Computed values

[RPBE] Na2LiGaAs2 (space group #64), point defect Sn_As (site 1 of 2), on 1 of 8 sublattice sites (remark: doubtful: the moment doesn't fit the electron count, so bands are partly filled on this k-mesh): net spin moment of the cell = 0.832 μB, largest spin moment on one atom = 0.247 μB
[PBE] Ga3AsSb2 (space group #156), point defect Te_Sb (site 1 of 2), on 1 of 8 sublattice sites: density of states within about 0.4 eV of the Fermi level = 0.129 states/eV per atom
[WC] TiSi(010) (space group #65), 12.3-Å-thick slab: work function = 3.40 eV
[HSE06+D3(BJ)-ATM] LaSc2RuO6 (space group #146): theoretical widest gap near the Fermi level = 2.377 eV, theoretical gap between filled and empty levels = 0.000 eV, largest spin moment on one atom = 0.652 μB